| Formula | System | Theory | Remark | Log10 of the reaction probability per collision from the gas (300 °C, if the layer doesn't block it) |
|---|---|---|---|---|
| Ru(acac)2(CO)2* → Ru(acac)(CO)2* + acac* on Ru(0001)/CH3 (5.0 CH3 per nm²) | 1.59 nm² cell, acac: acetylacetonate | harmonic transition-state theory on r2SCAN+rVV10//rev-vdW-DF2 | the same calculation in rev-vdW-DF2 missed its lab check on clean surfaces' barriers; any barrier to entering the layer is left out; may be too fast, as any rise to the separated fragments isn't counted | -3.6 |